We ran PBE0-D3(BJ)/SMD//B3LYP-D4 with 12 explicit outer waters on the ionization of [InF3(H2O)3] in water to its conjugate base [InF3(OH)(H2O)2]⁻ and H⁺ (remark: the same calculation in ωB97M-V/SMD missed its lab check; the method's mean absolute error on like measurements is 2.2 log units) and found that its pKa at 25 °C is 7.8. When the aqueous-phase conversion of [YF2(H2O)6]⁺ to [YF2(OH)(H2O)4] with release of H2O and H⁺ is calculated with ωB97M-V/SMD//B3LYP-D4 with no outer waters and a literature proton hydration energy (remark: this method missed its lab check; the method's mean absolute error on like measurements is 4.1 log units), the pKa at 25 °C is 10.1 and the standard Gibbs energy of reaction at 25 °C is 57.6 kJ/mol. We ran r2SCAN-D4/SMD//B3LYP-D4 with no outer waters and a literature proton hydration energy on the dissociation CH2N4 ⇌ CHN4⁻ + H⁺ in water (ligand, in any protonation state: tetrazolate) (remark: the same calculation in ωB97M-V/SMD missed its lab check; the method's mean absolute error on like measurements is 3.4 log units) and found that its pKa at 25 °C is 7.8. When the aqueous equilibrium [Pd(NH2OH)(H2O)3]²⁺ ⇌ [Pd(NH2OH)(OH)(H2O)2]⁺ + H⁺ (ligand, in any protonation state: hydroxylamine) is calculated with ωB97M-V/C-PCM//B3LYP-D4 with no outer waters and a literature proton hydration energy (remark: the same calculation in ωB97M-V/SMD missed its lab check), the pKa at 25 °C is -8.0. We ran DLPNO-CCSD(T)/CBS//B3LYP-D4 plus ωB97M-V/SMD solvation with no outer waters and a literature proton hydration energy on the aqueous equilibrium [Sc(H2O)7]³⁺ ⇌ [Sc(OH)(H2O)5]²⁺ + H2O + H⁺ (remark: the same calculation in ωB97M-V/SMD missed its lab check; the method's mean absolute error on like measurements is 4.4 log units) and found that its pKa at 25 °C is -1.2. We ran PBE0-D3(BJ)/SMD//B3LYP-D4 with 12 explicit outer waters on the proton dissociation step [Pd(C3H4N2)(H2O)3]^2+ <=> [Pd(C3H4N2)(OH)(H2O)2]^+ + H^+ in water (ligand, in any protonation state: imidazole) (remark: the same calculation in ωB97M-V/SMD missed its lab check; the method's mean absolute error on like measurements is 2.2 log units; a structure keeps a stray imaginary mode) and found that its pKa at 25 °C is 4.2. We ran ωB97M-V/SMD//B3LYP-D4 with 12 explicit outer waters on the aqueous-phase conversion of [Cu(C3H4N2)(H2O)2]⁺ to [Cu(C3H4N2)(OH)] with release of H2O and H⁺ (ligand, in any protonation state: imidazole) (remark: this method missed its lab check; the method's mean absolute error on like measurements is 1.6 log units; a structure keeps a stray imaginary mode) and found that its pKa at 25 °C is 9.0 and its standard Gibbs energy of reaction at 25 °C is 51.6 kJ/mol. When the dissociation of [NbF5(OH)]⁻ into [NbOF5]²⁻ and H⁺ in water is calculated with ωB97M-V/SMD//B3LYP-D4 with no outer waters and a literature proton hydration energy (remark: this method missed its lab check; the method's mean absolute error on like measurements is 4.1 log units), the pKa at 25 °C is 2.6 and the standard Gibbs energy of reaction at 25 °C is 14.8 kJ/mol. We ran PBE0-D3(BJ)/SMD//B3LYP-D4 with no outer waters and a literature proton hydration energy on the aqueous equilibrium [SnCl3(OH)(H2O)2] ⇌ [SnCl3(OH)2(H2O)]⁻ + H⁺ (remark: the same calculation in ωB97M-V/SMD missed its lab check; the method's mean absolute error on like measurements is 4.1 log units) and found that its pKa at 25 °C is 2.5. When the aqueous equilibrium [YF4(H2O)3]⁻ ⇌ [YF4(OH)(H2O)]²⁻ + H2O + H⁺ is calculated with r2SCAN-D4/SMD//B3LYP-D4 with 12 explicit outer waters (remark: the same calculation in ωB97M-V/SMD missed its lab check; the method's mean absolute error on like measurements is 2.6 log units), the pKa at 25 °C is 9.1. We ran ωB97M-V/C-PCM//B3LYP-D4 with no outer waters and a literature proton hydration energy on the aqueous equilibrium [Ru(C6H5O7)(H2O)3] ⇌ [Ru(C6H5O7)(OH)(H2O)2]⁻ + H⁺ (ligand, in any protonation state: citrate) (remark: the same calculation in ωB97M-V/SMD missed its lab check) and found that its pKa at 25 °C is 2.0. When the aqueous equilibrium [Zn(C6H4O2)(H2O)4] ⇌ [Zn(C6H4O2)(OH)(H2O)]⁻ + 2 H2O + H⁺ (ligand, in any protonation state: catecholate) is calculated with LC-ωPBE-D3(BJ)/SMD//B3LYP-D4 with no outer waters and a literature proton hydration energy (remark: the same calculation in ωB97M-V/SMD missed its lab check; the method's mean absolute error on like measurements is 4.1 log units), the pKa at 25 °C is 6.7.